DFT results

B1 barium oxide, (001) in-plane biaxial strain of -1.2% by DSH → calculated band gap 4.61 eV; vs observed: unstrained BaO (Fm-3m): band gap = 4.2 eV (single crystal)
AgBSe2 in I-42d, #122 by PET-OMAD-S (machine-learned potential) → volume 18.6 Å³/atom
Zr4CoPd in P4/mmm, #123 by rev-vdW-DF2 → density of states within about 0.2 eV of the Fermi level 0.899 states/eV per atom, spin polarisation near the Fermi level -4.80 %, largest spin moment on one atom 0.705 μB
Sr2Zn4AlGaGe2 in Amm2 by DFT (r2SCAN) → volume 20.2 Å³/atom
Ti2CoAl3 in P4/mmm, #123 by DFT (PBEsol) → density of states within about 0.4 eV of the Fermi level 0.759 states/eV per atom
NbRhAg2 in P4/mmm, #123, cell parameters taken from NbRhCo2 by DFT (PBEsol) → mean distance to the nearest neighbour 2.596 Å, mean distance from the Ag site to its 12 nearest neighbours 2.603 Å
Rb2CuAuC4 in Pmmm, at 1.5 GPa by Hartree-Fock+SOC (remark: without LO-TO splitting) → highest zone-center phonon frequency 2270 cm-1
Cs2SrOsO6 in Fm-3m, #225 by DFT (LDA) → volume 16.0 Å³/atom
Pt4Pd3Si in I4/mmm, #139 by TASK → calculated band gap 0.00 eV
MnFe2Al in Fm-3m, #225, cell parameters taken from MnFe2Ga by DFT (LDA) → lowest optical phonon at the zone centre (negative if imaginary) 238.8 cm⁻¹
RbKNaP in F-43m by SCAN+rVV10 → formation energy -0.34 eV/atom
platinum disulfide in Fd-3m, #227 by r²SCAN0 → calculated smallest direct gap 2.940 eV
La2CuZn in R3m, #160 by r²SCAN+D3(BJ) → density of states within about 0.2 eV of the Fermi level 0.882 states/eV per atom, mean Fermi velocity 3.205 10⁵ m/s, shear modulus (Hill average) 23.91 GPa, Young's modulus (Hill average) 56.08 GPa, elastic constant C11 90.56 GPa, elastic constant C12 21.82 GPa
YPt2Sn in Fm-3m, #225 by PET-MAD-S 1.6 (machine-learned potential) → elastic constant C11 -77.89 GPa, elastic constant C12 309.6 GPa, elastic constant C13 114.2 GPa, elastic constant C33 118.2 GPa, elastic constant C44 -228.8 GPa
MgVO3 in Cmcm, -3% uniaxial strain along [001] by PET-OMat-S+D3(BJ) (machine-learned potential) → energy relative to the unstrained cell 8.066 meV/atom, uniaxial stress, positive in tension -6.050 GPa
trirutile MgBi2O6 by PET-OMat-S+D3(BJ) (machine-learned potential) (remark: without LO-TO splitting) → highest zone-center phonon frequency 643 cm-1
bismuth oxytelluride in I4/mmm, #139, (001) in-plane biaxial strain of -1.6% by DFT (PBEsol) → density of states within about 0.2 eV of the Fermi level 0.067 states/eV per atom, energy relative to the unstrained cell 5.656 meV/atom, mean in-plane stress, positive in tension -2.902 GPa
CdV4GaC2 in P-6m2, #187 by DFT (r2SCAN) → resistivity from phonons at 300 K (in the basal plane) 32.65 μΩ cm, resistivity from phonons at 300 K (along c) 137.6 μΩ cm, electron-phonon coupling constant λ 0.335, electrons' mean free path at 300 K 5.736 nm
chromium nitride in I4/mmm, #139 by DFT (PBEsol) → density of states within about 0.4 eV of the Fermi level 0.794 states/eV per atom, largest spin moment on one atom 1.957 μB; vs observed: CrN (phase not stated): ordered moment = 2.36 μB (for Cr, 4.2 K, low-temperature distorted phase, neutron diffraction)
Ca4TeSIBr in P2/m, #10 by PET-OMat-S (machine-learned potential) → transverse speed of sound in a polycrystal 2.071 km/s, elastic Debye temperature 221.3 K
TaNbW8Mo2 in Cm, #8 by DFT (r2SCAN) → density 16.60 g/cm³, mean distance to the nearest neighbour 2.734 Å, lattice constant a 6.361 Å, lattice constant b 9.038 Å, lattice constant c 6.923 Å, β of the conventional cell 103.3 °
Cd4HgZnTe6 in P3m1, #156 by SevenNet-l3i5 (machine-learned potential) → lowest optical phonon at the zone centre (negative if imaginary) 17.10 cm⁻¹
WNiB in Cmcm, #63 by PET-OMat-S (machine-learned potential) → shear modulus (Hill average) 146.2 GPa, Young's modulus (Hill average) 373.7 GPa, Poisson's ratio (Hill average) 0.278, longitudinal speed of sound in a polycrystal 5.998 km/s, transverse speed of sound in a polycrystal 3.326 km/s, elastic Debye temperature 502.0 K
Nb2CuCS2 in P3m1, #156, at 2.5 GPa by DFT (PBEsol) (remark: without LO-TO splitting) → highest zone-center phonon frequency 654 cm-1
CuGaW2O6 in R3, #146, (0001) in-plane biaxial strain of +0.8% by r²SCAN+SOC → density of states within about 0.2 eV of the Fermi level 0.526 states/eV per atom, energy relative to the unstrained cell 1.301 meV/atom, mean in-plane stress, positive in tension 2.333 GPa
Na2Li2SSe in P4mm by DFT (PBEsol) → bulk modulus 34 GPa
InGa4Sb2As3 in R3m by DFT (PBEsol) (remark: without LO-TO splitting) → highest zone-center phonon frequency 250 cm-1
Be2CdZnO4 in P3m1 by AM05 → mean electron effective mass 0.31 m_e
silver aluminum telluride in P3m1, #156 by AM05 → bulk modulus 55 GPa
LuY2N3 in Imm2, #44 by DFT (PBEsol) → bulk modulus 123 GPa
RbTl2TaO4 in Cm, #8 by TPSS (remark: doubtful: it includes the strain energy of another functional's geometry) → formation energy -1.81 eV/atom
AlBAsSb in Pmm2, #25 by DFT (r2SCAN) → longest distance from As to its first shell of neighbours 2.430 Å